Calculated properties

InAlSbP (Cm)
functional: DFT-HSE06
remark: doubtful: it includes the strain energy of another functional's geometry
excess enthalpy over a mechanical mixture of R3m InAlSb2 and R3m InAlP2: 23.26 meV atom⁻¹